Calculated properties

Q: What does GGA-PBE give for ordered Sr$_{0.5}$Ca$_{0.5}$TiO$_{3}$ in I$\bar{4}$2m (-4.5% biaxial strain in the (001) plane)?
A: The hole mass (harmonic mean over directions) is 0.836 m_e, the energy relative to the unstrained cell is 49.35 meV/atom and the mean in-plane stress, positive in tension is -15.23 GPa.